GGA-PBEsol predicts that Zn_Al in AlSc (space group R-3m) (doped at 1 in 16, biaxially strained by +4.5% in the (111) plane) has a lattice constant a of 4.943 Å, a lattice constant c of 5.753 Å, a mean distance from the doped site to its 8 nearest neighbours of 2.946 Å and a change in volume per atom of -0.145 %.

GGA-PBEsol gives the (100) surface plane of VHfO4 (space group P-421m) (7.0 Å thick film) (remark: doubtful: differences from other cells or methods may come from unequal k-meshes, smearings or other settings) a spin polarisation near the Fermi level of 99.30 %.